{"compound": "intermetallic AuAl", "space_group": "P2_1/m", "system": "Al interstitial, lattice parameter β = 92 deg", "method": "RPBE", "remark": "not checked against measurements", "effective defect formation energy in the stoichiometric compound at 300 °C [eV]": 1.71}
{"compound": "Si adatom on Ti5Si3(10-11) (Mn5Si3 prototype, Si/Ti termination)", "system": "ideal surface with the energetically preferred termination", "method": "RPBE", "remark": "not checked against measurements; uses lower magnetic states in which it wasn't relaxed", "effective formation energy for the stoichiometric composition of the bulk at 300 °C, relative to that bulk [eV]": 0.75}
{"compound": "vacancy left by removing one Si atom from the Si-terminated (001) surface of MnP-type RhSi", "system": "ideal surface with the energetically preferred termination", "method": "DFT-r2SCAN", "remark": "not checked against measurements; this ideal face wouldn't be stable in equilibrium", "effective formation energy for the stoichiometric composition of the bulk at 300 °C, relative to that bulk [eV]": -0.34}
{"compound": "Rh vacancy at the Al-terminated RhAl(210) surface (CsCl structure)", "system": "ideal surface with the energetically preferred termination", "method": "RPBE", "remark": "not checked against measurements", "effective formation energy for the stoichiometric composition of the bulk at 300 °C, relative to that bulk [eV]": 0.85}